First-principles data

compound & symmetry & system & theory & strain energy [meV atom⁻¹] & avg. in-plane stress (+ = tension) [GPa] \\
\hline
zincblende cadmium telluride & F$\bar{4}$3m & +1% biaxial strain parallel to (001) & bond-order (force field) & 1.007 & 0.471 \\